DFT results

* La2Cu(SeO3)4 (P21/c): r²SCAN+U 5d orbital population per La atom (occupied states) 1.1, occupied La 5d band centre relative to the VBM -3.17 eV, 4f orbital population per La atom (occupied states) 0.2, occupied La 4f band centre relative to the VBM -2.12 eV, 3d orbital population per Cu atom (occupied states) 9.2, occupied Cu 3d band centre relative to the VBM -3.31 eV
* CsYMo2O8 (P2/c): r²SCAN incompressibility 39 GPa
* B2 uranium antimonide: r²SCAN+rVV10 G 34.5 GPa, E-modulus 91.5 GPa, Poisson coefficient 0.32, theoretical density 11.4 g cm⁻³, bulk modulus 86.7 GPa, elastic anisotropy index Aᵁ 0.00; vs lab value: bulk modulus 84 GPa (8-coordinate, high-pressure phase); USb (NaCl type, Fm-3m): density 9.98 g/cm³
* YSc2Ga (Cmcm): r²SCAN Y 4d partial density of states at the Fermi level per eV per Y atom 0.69, Sc 3d partial density of states at the Fermi level per eV per Sc atom 0.87, Ga 4s partial density of states at the Fermi level per eV per Ga atom 0.013, Ga 4p partial density of states at the Fermi level per eV per Ga atom 0.30
* RbAgFe2Br8 (P-3): r²SCAN+U+rVV10 shifted to the HSE06 gap n(0) 2.03, clamped-ion dielectric permittivity ε(∞) 4.13, refractive index at 589 nm 2.27, long-wavelength birefringence 0.027, optical birefringence at 589 nm 0.085, direct absorption edge (α = 1 μm⁻¹) 2.45 eV
* KAl(CO3)2 (R-3): r²SCAN electron DOS mass mde 1.3 m₀, conduction band effective density of states Nc at 300 K 3.9e+19 cm⁻³, spacing of the two lowest CBs 0.50 eV, mh* 8.6 m₀, mdh* 19 m₀, valence band effective density of states Nv at 300 K 2.1e+21 cm⁻³
* CsTlAgBr6 (C2): HSE calculated direct gap Eg^dir 1.31 eV, calculated band gap with SOC 1.21 eV
* CaYbBr4 (Cmmm): r²SCAN+rVV10 shifted to the HSE06 gap n(0) 1.75, clamped-ion dielectric permittivity ε(∞) 3.06, refractive index at 589 nm 1.79, long-wavelength birefringence 0.036, optical birefringence at 589 nm 0.044, Vd 25